Fe5Ni6Ga [Immm]
functional: r²SCAN
net magnetization: 1.5 μB per atom

lithium copper tungsten oxide (Li2CuW2O8) [P-1]
functional: r²SCAN+U
bulk modulus K: 93 GPa

cadmium tin arsenide (CdSn2As2) [R-3m]
functional: r²SCAN+rVV10
formation energy: -0.1 eV atom⁻¹

lutetium tungsten oxide (Lu2WO6) [P2/c]
functional: r²SCAN+U
net magnetization: 0.0 μB per atom

Fe-Mn-Al compound Fe2MnAl [I4/mmm]
functional: r²SCAN, by a search for non-collinear orders
net moment μ_net with unconstrained spin directions: 0.00 μB per formula unit

Ba-In compound BaIn6 [P4/nbm]
functional: r²SCAN
net magnetization: 0.0 μB per atom

CaB2C6 [Fmm2]
functional: r²SCAN+rVV10
formation energy: -0.2 eV atom⁻¹

SnZnCu2Te2Se2 [C2]
functional: HSE
calculated minimum direct band gap: 0.57 eV
calculated energy gap including spin-orbit interaction: 0.42 eV